DFT results

rev-vdW-DF2 gives Fe5Pt [#65] a DOS within ~0.2 eV of EF of 0.674 states/eV per atom, a DOS spin polarization near EF of -47.80 % and a largest on-site spin moment of 2.666 Bohr magnetons.
PBEsol+D3(BJ) gives SrZn2AlGe [#107] a DOS within ~0.2 eV of EF of 0.221 states/eV per atom.
DFT-r2SCAN predicts that Ba2SnNbO6 [#225] (lattice parameters set to Ba2SnBiO6 values) has a DOS within ~0.2 eV of EF of 0.177 states/eV per atom.
HISS predicts that Pd4Ag3 [#139] (lattice parameters set to Au4Ag3 values) has a DOS within ~0.2 eV of EF of 0.379 states/eV per atom.
DFT (LDA) predicts that SrAuSi [#51] (remark: doubtful) has a DOS within ~0.2 eV of EF of 0.351 states/eV per atom.
DFT-HSE06 gives NbRuSi [P-6m2] a DOS within ~0.2 eV of EF of 0.373 states/eV per atom, a mean Fermi velocity ⟨vF⟩ of 7.183 10⁵ m/s, a Hill-averaged shear modulus GH of 100.7 GPa, a Hill Young's modulus EH of 266.1 GPa, a C11 of 438.1 GPa and a C12 of 253.1 GPa.
DFT-HSE06 gives ThCr2Si2-type LaCo2Si2 a DOS within ~0.2 eV of EF of 0.268 states/eV per atom.
DFT-HSE06 gives Hf2B3C [#44] (lattice parameters set to Y2B3C values) a DOS within ~0.2 eV of EF of 0.288 states/eV per atom.
DFT-PBEsol predicts that Mn3Pt [#194] has a DOS within ~0.2 eV of EF of 0.543 states/eV per atom.
r2SCAN+rVV10 gives Y4NiCu3 [#123] a DOS within ~0.2 eV of EF of 0.664 states/eV per atom.
DFT-HSE06 predicts that Ti2PdNi3Al2 [#115] ([001], [100] shear strain component = +1.5%) has a DOS within ~0.2 eV of EF of 0.516 states/eV per atom, an E(ε) − E(0) of -0.632 meV atom⁻¹ and a shear stress component of 0.571 GPa.
HSE12 gives La2PtNiZn4 [#38] (lattice parameters set to La2PtAuZn4 values) a DOS within ~0.2 eV of EF of 0.421 states/eV per atom.